First-principles data

Formula	Case	Functional	Remark	Result
polar orthorhombic (Pca21) Hf$_{0.5}$Zr$_{0.5}$O$_{2}$ with Al on 3.12% of the cation sites and H on 1.56% of the anion sites	stress-free, one quasi-random Zr16Hf15AlO63H cell	r²SCAN+rVV10	not checked against measurements	polycrystalline bulk modulus in the Hill approximation 214 GPa; Hill shear modulus, G$_{H}$ 112 GPa
aqueous-phase scission of the titanium–oxygen bond in TiF$_{3}$-OTi(OH)$_{3}$ (a molecular model for TiO$_{2}$) by HCl	3 further explicit waters, etchant at 1 mol/L, its parts already together, a path on which the metal first binds the new group	ωB97M-V/SMD//B3LYP-D4	this method missed its lab check; the metal has fewer neighbors than in many solids, so may react far more easily than its film; the metal may hold too few waters; ωB97M-V's barriers on metals are below measured ones; forms with a further bridge, which can be much lower, were left out	log10 k (Eyring, per bond, k in s⁻¹, 25 °C, 1 M preassociated etchant) 1.8
α-Al$_{2}$O$_{3}$(0001) covered by 5.1 terminal F and 5.1 bridging F atoms per nm²	etch step *AlF2 + *O + HF(g) + H2O(g) → *AlF2-F + *O-H + H2O(g) (HF splitting its H-F bond over AlF2 and O, with H2O as the proton's relay), 1.37 nm² cell	HSE06-D3(BJ)//r²SCAN+rVV10	not checked against measurements	ΔE$_{rxn}$ (separated reactants → separated products, best site found) -0.66 eV
F⁻-induced Ga–O bond scission in the Ga$_{2}$O$_{3}$ model cluster Ga(OH)$_{2}$(H$_{2}$O)-OGa(OH)$_{2}$(H$_{2}$O) in water	3 further explicit waters, etchant at 1 mol/L, a path on which the metal first binds the new group	ωB97M-V/SMD//B3LYP-D4	this method missed its lab check; the metal has fewer neighbors than in many solids, so may react far more easily than its film; the metal may hold too few waters; ωB97M-V's barriers on metals are below measured ones; forms with a further bridge, which can be much lower, were left out	Δ‡G at 25 °C (greatest increase from the reactants or any preceding local minimum) 24.6 kJ mol⁻¹; log10 of the per-bond transition state theory rate in s⁻¹ at 25 °C in 1 M etchant 8.5
reaction Ru(CH3)Cp(CO)2* + O* → Ru(CH2)Cp(CO)2* + OH* on Ru(0001) precovered with 10.1 O per nm²	1.59 nm² cell	harmonic transition-state theory on r²SCAN+rVV10//rev-vdW-DF2	the same calculation in rev-vdW-DF2 missed its lab check on clean surfaces' barriers; the barrier may be too high, as the path starts above the reactants' lowest state; may be too fast, as any rise to the separated fragments isn't counted	log10 of the forward rate coefficient in s⁻¹ per surface site at 200 °C, for unit coverages of the reactants -7.0; log10 of the forward rate coefficient in s⁻¹ per surface site at 300 °C, for unit coverages of the reactants -3.1; log10 of the forward rate coefficient in s⁻¹ per surface site at 400 °C, for unit coverages of the reactants -0.4
2H-AlN	interstitial iron atom, charge +3, 1 unpaired electron, no free-carrier scattering, 1e20 defects/cm³, averaged over directions	PBEsol (partly with r²SCAN force constants) + T-matrix and Boltzmann transport	the same calculation in r2SCAN missed its lab check on dopants that give free carriers; the defect's scattering is probably a little low; leaves out scattering by the defect's spin or reorientation	κ$_{lat}$ at 300 K with defect-induced IFC changes alone (defect mass set to zero) 170 W m-1 K-1
a-SiO$_{2}$ (1.4 free OH nm⁻²)	etch step (*O)3Si(OH) + HCl(g) → (*O)2SiCl(OH) + *OH (HCl breaking the Si-O back bond), at the Si that starts bonded to O at 1.62, O at 1.63, O at 1.65 and O at 1.66 Å, whose 1.66 Å bond breaks, 1.45 nm² cell	HSE06-D3(BJ)//r²SCAN+rVV10 with a ωB97M-V cluster correction	r2SCAN+rVV10 missed its lab check on barriers; one patch of a glass that a learned potential made; one site of one small amorphous model; the surface is metastable, as it has a lower form	activation barrier relative to the adsorbed reactants 0.92 eV; TS energy relative to isolated reactants 0.55 eV; reverse activation barrier 1.94 eV
the reaction Al(N(CH3)2)(Cp)* → Al(N(CH3)2)* + (Cp)* on Al/Ru-terminated RuAl(110)	-	harmonic transition-state theory on r²SCAN+rVV10//rev-vdW-DF2	the same calculation in rev-vdW-DF2 missed its lab check on barriers; the slab's lower magnetic state isn't used	log10(k$_{rev}$/s⁻¹) at 300 °C, per site at unit coverages 6.9